| Crystal | Space group | Method | Result |
|---|---|---|---|
| orthorhombic Zn2Mg2Sr3 | #57 | r2SCAN | volume 31.5 Å³ per atom |
| triclinic PdCdAg2Cl6 | #1 | HSE06 | theoretical least direct gap 2.48 eV; theoretical band gap with spin-orbit coupling 2.27 eV |
| triclinic barium oxalate | #2 | r2SCAN | elastic constant (C24) -15.5 GPa; elastic constant (C25) -2.2 GPa; elastic constant (C26) -13.1 GPa; elastic constant (C34) -22.1 GPa; elastic constant (C35) -10.2 GPa; elastic constant (C36) 0.7 GPa |
| monoclinic CoCr3P4O16 | #6 | r2SCAN+U | mean electron mass 27.00 electron masses |